Simulation summary

At the r2SCAN with spin–orbit coupling level, C₁₂H₁₁Cl₂N₃Zn [P-1, triclinic] shows a magnitude of the valence-band spin splitting of 0.00 meV, a linear-in-k valence-band spin-splitting parameter of 0.00 eV Å, a conduction-band spin splitting of 0.00 meV and a coefficient α of the linear-in-k spin splitting in the conduction band of 0.00 eV Å.
At the r2SCAN level, CaYCuTeS₂ [Cmcm, orthorhombic] shows a V/N of 24 Å3/atom.
According to r2SCAN shifted to the HSE06 gap, BaSr3Ge2 [Pmc21] has an a-axis refractive index at 589 nm of 4.09, a refractive index at 589 nm for light polarized along b of 4.42 and a refractive index n_c at 589 nm of 3.87.
At the r2SCAN level, intermetallic Pt₁₂CuSn₃ [P4/mmm, tetragonal] shows a width of the hyperbolic frequency range of 0.00 eV and an average interband dielectric loss factor ε″ over the 800–2500 nm band of 37.
At the HSE06 level, lithium actinium gold oxide (LiAc₄AuO₈) [Cmmm, orthorhombic] shows a theoretical electronic band gap of 3.0 eV.
According to r2SCAN+rVV10, strontium zinc arsenide (Sr₃ZnAs₃) [Cmce, orthorhombic] has an E_form of -1.1 eV per atom.
At the r2SCAN+rVV10 shifted to the HSE06 gap level, C₄₄H₃₂ [P-1, triclinic] shows a principal refractive index at 589 nm (17° from b) of 1.42, a refractive index at 589 nm in a direction 40° from the a axis of 1.61 and an index of refraction at 589 nm for light polarized 35° from the c-axis of 2.36.
At the r2SCAN level, intermetallic Ca₂Zn₃In₅ [Ibam, orthorhombic] shows a bare intraband plasma frequency ħω_p of 4.95 eV, a lowest of the three principal unscreened plasma energies of 3.50 eV, an energy of the lowest plasmon mode of 11.53 eV, a quasi-static Q_LSPR (−ε_1/ε_2) at 633 nm of 0.14, a fraction of incident sunlight absorbed by an opaque specimen of 37 % and a daylight transmission at 10 nm thickness of 16 %.
According to r2SCAN+U+rVV10, thallium manganese chloride (Tl₅MnCl₈) [Cmmm, orthorhombic] has a V/N of 35 Å3/atom.
At the r2SCAN level, Ba2NdNbO6 [Fm-3m] shows a ratio of bulk modulus to shear modulus of 2.19, a longitudinal speed of sound of 6.01 km s⁻¹, a transverse acoustic velocity of 3.20 km s⁻¹, a Debye-averaged speed of sound of 3.58 km s⁻¹, a Debye temperature T_D of 422 K and a minimum lattice thermal conductivity of 1.1 W/(m K).
At the r2SCAN level, intermetallic Sc₆In₅Sn [Immm, orthorhombic] shows a Sc 3d electron count per atom (filled states) of 1.9, a centre of gravity of the occupied Sc 3d states with respect to the Fermi energy of -1.48 eV, an In 5s electron count per atom (filled states) of 1.2, a centre of gravity of the occupied In 5s states with respect to the Fermi energy of -5.96 eV, an In 5p electron count per atom (filled states) of 2.4 and a centre of gravity of the occupied In 5p states with respect to the Fermi energy of -2.65 eV.
At the r2SCAN level, intermetallic Ba₃Ag₂Au₄ [C2/m, monoclinic] shows a reflectivity at 450 nm of 40 %, a reflectivity at 550 nm of 50 %, a reflectivity at 633 nm of 51 % and a reflectivity at 650 nm of 51 %.